First-principles data

HSE06 run on corundum (alumina), Re at the Al position, charge +1, spin 3/2, about C3 symmetry, nucleus: Al with 6 O at 1.85 to 1.98 Å, 3.53 Å from the atom with the most spin, mean of 3 alike (remark: the isotropic part lacks core polarization) finished: ²⁷Al isotropic hyperfine coupling constant = 3.44 MHz, ²⁷Al anisotropic hyperfine constant b (A∥ = a + 2b) = 0.63 MHz
r2SCAN on HSE06 geometries run on wurtzite AlN [P63mc], C on N's site next to Mg on Al's site, charge +1, spin 1/2, about C1 symmetry, nucleus: Al with 3 N at 1.85 to 1.90 Å and 1 C at 2.25 Å, 2.25 Å from the atom with the most spin (remark: this charge is never the stable one; the isotropic part lacks core polarization) finished: ²⁷Al isotropic hyperfine coupling constant = 27.6 MHz, ²⁷Al anisotropic hyperfine constant b (A∥ = a + 2b) = 6.28 MHz